First-principles data

Formula	Case	Theory	Remark	Work function of the bare surface [eV]
bare Cu(111) substrate	ordered monolayer of the thiol C6HF5S (R-SH → RS* + ½ H2, R = pentafluorophenyl), 3.04 molecules per nm², 1 per cell	optB88-vdW on rev-vdW-DF2 geometries	not checked against measurements; noisy by about 0.05 eV	5.07